DFT (LDA) gives In substituting for Sn in SnGe6Se3Te4 (Cm) (1 in 4) (remark: doubtful: it includes the strain energy of another functional's geometry) a ΔE_sub of 0.12 eV.
r2SCAN+SOC gives Ga substituting for Al in V2Ir3Al (P4/mmm) (1 in 4) a ΔE_sub of 1.05 eV.
SOGGA11 predicts that an In-on-Mo substitution in molybdic anhydride-II (substituted fraction x = 1/8) (remark: doubtful: it includes the strain energy of another functional's geometry) has a ΔE_sub of 8.49 eV.
BEEF-vdW gives a Zn-on-Cd substitution (site 2 of 6) in cadmium monoxide (No. 156) (substituted fraction x = 1/24) (remark: doubtful: it includes the strain energy of another functional's geometry) a ΔE_sub of -0.67 eV.
DFT-r2SCAN gives Na substituting for Cd in Pb3CdS2Te2 (Pm) (1 in 4) (remark: doubtful) a ΔE_sub of -0.98 eV.
DFT-HSE06 predicts that a S-on-P substitution in Ga2PSb (No. 122) (substituted fraction x = 1/10) (remark: doubtful: it includes the strain energy of another functional's geometry) has a ΔE_sub of 0.89 eV.
DFT-r2SCAN predicts that a Hf-on-Ta substitution in TaCoSi (tantalum cobalt silicide) (No. 216) (substituted fraction x = 1/8) has a ΔE_sub of 0.40 eV.
DFT-HSE06 gives Pd substituting for Cu (site 1 of 2) in Cu6InGa (P-6m2) (1 in 36) (remark: doubtful: it includes the strain energy of another functional's geometry) a ΔE_sub of -1.09 eV.
r2SCAN+rVV10 predicts that Sb substituting for Se (site 3 of 4) in TiMo3Se8 (Pmm2) (1 in 16) has a ΔE_sub of 2.04 eV.
DFT-r2SCAN predicts that a Sb-on-Si substitution (9-fold site) in MgRh6Si4 (magnesium rhodium silicide) (No. 187) (substituted fraction x = 1/12) has a ΔE_sub of 1.72 eV.
vdW-DF3-opt2 gives a Ge-on-In substitution in InAlP2 (indium aluminum phosphide) (No. 122) (substituted fraction x = 1/8) a ΔE_sub of 1.12 eV.
BEEF-vdW gives a Ni-on-Pd substitution in PdBiSe (palladium bismuth selenide) (No. 198) (substituted fraction x = 1/8) (remark: doubtful: it includes the strain energy of another functional's geometry) a ΔE_sub of 0.42 eV.
PET-OMat-S (machine-learned potential) predicts that a Mg-on-Ti substitution in ZrTiSe4 (zirconium titanium selenide) (No. 10) (substituted fraction x = 1/4) (remark: doubtful: it includes the strain energy of another functional's geometry) has a ΔE_sub of 1.80 eV.
AM05 predicts that a Si-on-In substitution (site 1 of 2) in Cu2ZnIn2S5 (copper zinc indium sulfide) (No. 1) (substituted fraction x = 1/8) (remark: doubtful: it includes the strain energy of another functional's geometry) has a ΔE_sub of 1.01 eV.
MACE-MPA-0 (machine-learned potential) predicts that a Pt-on-Pd substitution (site 3 of 3) in intermetallic Pd5Zn6 (No. 12) (substituted fraction x = 1/15) has a ΔE_sub of -0.03 eV.
BEEF-vdW predicts that P substituting for B (next to 1 B and 2 C) in YB2C (Pbam) (1 in 16) (remark: doubtful: it includes the strain energy of another functional's geometry) has a ΔE_sub of 1.45 eV.
DFT-PBEsol gives a vanadium-on-Hf substitution in Hf2Co6B (hafnium cobalt boride) (No. 123) (substituted fraction x = 1/8) a ΔE_sub of 0.91 eV.
DFT-r2SCAN gives a Lu-on-Sc substitution in scandium disilicide (No. 15) (substituted fraction x = 1/16) a ΔE_sub of 0.11 eV.
DFT-r2SCAN gives Li substituting for Cu (next to 2 Al, 6 Cu, 2 Nb and 2 Ta) in TaNbCu3Al3 (P4mm) (1 in 12) a ΔE_sub of 0.65 eV.
DFT-r2SCAN gives a Br-on-Se substitution (site 1 of 2) in Hg2Zn3S3Se2 (No. 160) (substituted fraction x = 1/8) a ΔE_sub of 0.39 eV.
optB88-vdW gives a Ba-on-Ca substitution in calcium metastannate (No. 148) (substituted fraction x = 1/6) (remark: doubtful: it includes the strain energy of another functional's geometry) a ΔE_sub of 0.83 eV.
DFT-HSE06 gives a Pt-on-Ir substitution (13-fold site) in intermetallic Ti5MnIr6 (No. 71) (substituted fraction x = 1/12) (remark: doubtful) a ΔE_sub of 0.06 eV.
WC predicts that Sn substituting for Zn in Y4Au3Zn (P4/mmm) (1 in 4) (remark: doubtful: it includes the strain energy of another functional's geometry) has a ΔE_sub of -0.79 eV.
DFT-HSE06 gives a Pb-on-Al substitution in intermetallic TiAuAl (No. 107) (substituted fraction x = 1/9) a ΔE_sub of 1.81 eV.